With DFT-HSE06, we obtain for a random substitutional alloy of MoS₁.₅Se₀.₅ (space group P6₃/mmc) a band gap from the valence band maximum to the conduction band edge at K of 1.50 eV.

With DFT-HSE06, we obtain for a random substitutional alloy of HgTe₀.₈₈₁S₀.₁₁₉ (space group P3₂21) a separation between the VBM and the conduction-band M valley of 1.21 eV.

Calculations on a random substitutional alloy of Cu₂ZnSn₀.₁₂₅Ge₀.₈₇₅S₄ (space group Pmn2₁) with DFT-HSE06 yield a conduction band edge near k = (0, 0, 0.34) relative to the VBM of 2.01 eV.

Calculations on a random substitutional alloy of As₂Te₀.₇₂₂Se₂.₂₇₈ (space group C2/m) with DFT-HSE06 yield a conduction band edge near k = (0.62, 0, −0.49) relative to the VBM of 0.97 eV, a conduction band edge near k = (0.03, 0, 0.31) relative to the VBM of 0.99 eV, a conduction band edge near k = (0.26, 0, −0.47) relative to the VBM of 1.00 eV and an energy gap to the conduction band edge at the zone-boundary point k = (1, 0, 0) of 1.14 eV.

Calculations on a random substitutional alloy of Pb₀.₆₁₉Ba₀.₃₈₁TiO₃ (space group P4mm) with DFT-HSE06 yield a gaps to the conduction edge at other points (Z) of 3.32 eV.

With DFT-HSE06, we obtain for a random alloy of ZnSnSb1.25P0.75 (space group I-42d) an energy gap to the conduction band edge at the zone-boundary point k = (0.5, 0.5, 0) of 1.03 eV and an energy gap to the conduction band edge at the zone-boundary point k = (0, 0, 1) of 1.20 eV.

Calculations on a random alloy of Sb0.75Bi1.25Se3 (space group Pnma) with DFT-HSE06 yield a conduction band edge near k = (0, 0.14, 0) relative to the VBM of 1.57 eV, a conduction band edge near k = (0.27, 0.29, 0) relative to the VBM of 1.59 eV and an energy gap to the conduction band edge at the zone-boundary point k = (0.5, 0, 0) of 1.80 eV.

Calculations on a random substitutional alloy of Sb₁.₅₃₃Bi₀.₄₆₇Te₃ (space group R3̄m) with DFT-HSE06 yield a conduction band edge near k = (0, 0.07, 1.04) relative to the VBM of 0.65 eV, a conduction band edge near k = (0.07, 0.07, 0) relative to the VBM of 0.74 eV, an energy gap to the conduction band edge at the zone-boundary point k = (0.5, 0, 0.5) of 0.76 eV and a conduction band edge near k = (0.23, 0, 0.8) relative to the VBM of 0.86 eV.

With DFT-HSE06, we obtain for a random substitutional alloy of Zn₀.₇₅Mg₀.₂₅SiP₂ (space group I4̄2d) a conduction band edge near k = (0.1, 0, 1) relative to the VBM of 2.18 eV.

With DFT-HSE06, we obtain for a random alloy of CuAl0.25Ga0.75Te2 (space group I-42d) an energy gap to the conduction band edge at the zone-boundary point k = (0.5, 0.5, 0) of 1.67 eV and a conduction band edge near k = (0.06, 0, 1) relative to the VBM of 1.83 eV.

With DFT-HSE06, we obtain for a random alloy of La0.25Y0.75NbO4 (space group C2/c) a conduction band edge near k = (0.11, 0.01, 0.38) relative to the VBM of 5.28 eV, a conduction band edge near k = (0.01, 0, 0.31) relative to the VBM of 5.37 eV and a conduction band edge near k = (0.8, 0, −0.34) relative to the VBM of 5.50 eV.

Calculations on a random substitutional alloy of Mg₀.₂₅Zn₀.₇₅GeP₂ (space group I4̄2d) with DFT-HSE06 yield an energy gap to the conduction band edge at the zone-boundary point k = (0.5, 0.5, 0) of 2.11 eV.